compound  system  theory  remark  result
clean (100)-oriented TiN surface  reaction MoCl5 → MoCl4* + Cl* at a full inhibitor layer of butanethiol (bound by BuSH → C4H9S* + ½ H2; 5.6 per nm²), cell footprint 1.78 nm², gas pressure set to 10 Pa  transition-state theory on optB88-vdW//r2SCAN+rVV10  not checked against measurements; from a constrained structure, not a true saddle; other bonds change too; the inhibitors move aside, over an unknown barrier; the reference layer relaxed to a lower form; the top may be a constrained point on the way into the layer; with estimated vibrations  log kb (base 10, backward reaction, s⁻¹) at 400 °C 0.3
clean W(110) surface  reaction C4H9* + H2O → C4H10 + OH* at a full inhibitor layer of butanethiol (bound by BuSH → C4H9* + S* + ½ H2; 2.7 per nm²), cell footprint 1.48 nm², gas pressure set to 10 Pa  transition-state theory on r2SCAN+rVV10  this method missed its lab check on layers' densities and losses  log kb (base 10, backward reaction, s⁻¹) at 250 °C -1.5; activation energy from the local Arrhenius slope for gaseous product desorption at 250 °C 0.44 eV; log10(ν_des / s⁻¹) of the gaseous product at 250 °C 16.1; common logarithm of k_des in s⁻¹ for the volatile product at 250 °C 11.8; base-10 logarithm of the reactive sticking coefficient, 250 °C -7.9